Sc9SbGe6 (P1, #1), intermediate pair | HSE12 | density of states within about 0.4 eV of the Fermi level 0.376 states/eV per atom
Ni2HfGe2 (I4/mmm, #139), Cu substitutional on Ni, 10% Cu doping | HSE06 hybrid DFT | density of states within about 0.4 eV of the Fermi level 0.346 states/eV per atom